Simulation summary

silicon nitride (Si3N4), N primary knock-on atom (PKA), β-Si3N4 structure, off the threefold axes, bonded to 3 Si, 182-atom cell at 0 K, kicked about 3° off [-1010], 55° from pointing at a bonded neighbour, on a line that passes 0.5 Å from the N atom 4.1 Å ahead by r²SCAN molecular dynamics → largest single-atom E_kin excluding the struck atom, following a recoil of 11.9 eV 0.7 eV, largest single-atom E_kin excluding the struck atom, following a recoil of 14.3 eV 0.8 eV, largest single-atom E_kin excluding the struck atom, following a recoil of 15.7 eV 0.8 eV, largest single-atom E_kin excluding the struck atom, following a recoil of 17.2 eV 0.9 eV
aluminum oxide (Al2O3), O primary knock-on atom (PKA), corundum structure, bonded to 4 Al, 190-atom cell at 0 K, kicked about 3° off [11-20], 24° from pointing at a bonded neighbour, on a line that passes 0.2 Å from the O atom 4.8 Å ahead by r²SCAN molecular dynamics → largest single-atom E_kin excluding the struck atom, following a recoil of 11.9 eV 3.6 eV, largest single-atom E_kin excluding the struck atom, following a recoil of 17.2 eV 5.3 eV, largest single-atom E_kin excluding the struck atom, following a recoil of 20.6 eV 6.4 eV, largest single-atom E_kin excluding the struck atom, following a recoil of 24.8 eV 7.7 eV, largest single-atom E_kin excluding the struck atom, following a recoil of 29.7 eV 9.2 eV, largest single-atom E_kin excluding the struck atom, following a recoil of 35.7 eV 10.8 eV
magnesium oxide (MgO) (space group No. 225), Mg primary knock-on atom (PKA), bonded to 6 O, 184-atom cell at 0 K, kicked along [-0.1 0.11 -1], 8° from pointing at a bonded neighbour, on a line that passes 0.3 Å from the O atom 2.1 Å ahead by r²SCAN molecular dynamics → largest single-atom E_kin excluding the struck atom, following a recoil of 11.9 eV 5.4 eV, largest single-atom E_kin excluding the struck atom, following a recoil of 17.2 eV 8.6 eV, largest single-atom E_kin excluding the struck atom, following a recoil of 24.8 eV 13.3 eV, largest single-atom E_kin excluding the struck atom, following a recoil of 35.7 eV 20.4 eV, largest single-atom E_kin excluding the struck atom, following a recoil of 42.8 eV 25.1 eV, largest single-atom E_kin excluding the struck atom, following a recoil of 51.4 eV 30.5 eV
silicon (Si) (space group No. 227), Si primary knock-on atom (PKA), bonded to 4 Si, 144-atom cell at 0 K, kicked along [1 -0.62 0.12], 43° from pointing at a bonded neighbour, on a line that passes 1.0 Å from the Si atom 3.7 Å ahead by r²SCAN molecular dynamics → largest single-atom E_kin excluding the struck atom, following a recoil of 6.91 eV 2.7 eV, largest single-atom E_kin excluding the struck atom, following a recoil of 8.29 eV 2.0 eV, largest single-atom E_kin excluding the struck atom, following a recoil of 9.95 eV 2.2 eV, largest single-atom E_kin excluding the struck atom, following a recoil of 11.9 eV 3.1 eV, largest single-atom E_kin excluding the struck atom, following a recoil of 14.3 eV 3.0 eV, largest single-atom E_kin excluding the struck atom, following a recoil of 15.7 eV 3.4 eV
SiGe (space group No. 216), Si primary knock-on atom (PKA), bonded to 4 Ge, 144-atom cell at 0 K, kicked about 3° off [110], 38° from pointing at a bonded neighbour, on a line that passes 0.2 Å from the Si atom 3.9 Å ahead by r²SCAN molecular dynamics → largest single-atom E_kin excluding the struck atom, following a recoil of 6.91 eV 1.6 eV, largest single-atom E_kin excluding the struck atom, following a recoil of 8.29 eV 1.6 eV, largest single-atom E_kin excluding the struck atom, following a recoil of 9.95 eV 1.8 eV, largest single-atom E_kin excluding the struck atom, following a recoil of 11.9 eV 2.5 eV, largest single-atom E_kin excluding the struck atom, following a recoil of 14.3 eV 1.9 eV, largest single-atom E_kin excluding the struck atom, following a recoil of 17.2 eV 2.2 eV